Simulation summary

trigonal V2N (P-31m, no. 162), interstitial B (B_i) diffusion
functional: PBEsol on rescaled r²SCAN geometries
remark: not checked against measurements; the lowest interstitial has a host atom off its site, which may take a high barrier to reach; in the undisturbed crystal it would dissolve less, bind to vacancies more strongly and perhaps move faster
energy barrier to diffusion parallel to the (001) plane uncorrected for zero-point vibrations: 2.37 eV
energy barrier to diffusion parallel to the (001) plane with zero-point vibrational energy from r2SCAN: 2.34 eV

hexagonal MoP (P-6m2, no. 187), interstitial C (C_i) diffusion
functional: DFT-r2SCAN
remark: not checked against measurements
energy barrier to diffusion parallel to the (001) plane uncorrected for zero-point vibrations: 1.07 eV
(001) in-plane migration barrier with zero-point correction: 1.07 eV

hexagonal WC (P-6m2, no. 187), interstitial Br (Br_i) diffusion, in its equilibrium configuration Br kicks out a host C atom and occupies its site
functional: PBEsol on rescaled r²SCAN geometries
remark: not checked against measurements; the small cell strains the interstitial, raising its energy; the small cell strains the saddle, raising its energy; a lower path may have been missed
energy barrier to diffusion parallel to the (001) plane uncorrected for zero-point vibrations: 5.97 eV
energy barrier to diffusion parallel to the (001) plane with zero-point vibrational energy from r2SCAN: 5.96 eV

hexagonal Ti (P6_3/mmc, no. 194), interstitial P (P_i) diffusion
functional: r²SCAN+rVV10 on rescaled r²SCAN geometries
remark: not checked against measurements; reaching this path from the most stable site may cost more
energy barrier to diffusion parallel to the (001) plane uncorrected for zero-point vibrations: 0.74 eV
energy barrier to diffusion parallel to the (001) plane with zero-point vibrational energy from r2SCAN: 0.72 eV